Within r²SCAN, the Rh2Si(112) surface in Pnma, No. 62 is found to have a workfunction of 4.70 eV.